DFT results

| Formula | Symmetry | Theory | Screening parameter [Å⁻¹] |
|---|---|---|---|
| monoclinic CaAl₂O₄ (monocalcium aluminate) | P2₁/m, No. 11 | a fit to the RPA's screening (on r2SCAN's bands) | 1.48 |
| triclinic Sb₈Se₃S₉ | P1̄, No. 2 | a fit to the RPA's screening (on r2SCAN's bands) | 1.22 |
| NaBiO2 | C2/c | a fit to the RPA's screening (on r2SCAN's bands) | 1.26 |
| orthorhombic Cd₂TiO₄ | Pbam, No. 55 | a fit to the RPA's screening (on r2SCAN's bands) | 1.43 |
| rhombohedral Zn₃InAlO₆ | R3m, No. 160 | a fit to the RPA's screening (on r2SCAN's bands) | 1.42 |
| monoclinic GeSeS | P2₁/c, No. 14 | a fit to the RPA's screening (on r2SCAN's bands) | 1.20 |
| triclinic BaCa₂Si₃O₉ | P1̄, No. 2 | a fit to the RPA's screening (on r2SCAN's bands) | 1.42 |
| monoclinic Sb₂F₇ | P2₁/m, No. 11 | a fit to the RPA's screening (on r2SCAN's bands) | 1.32 |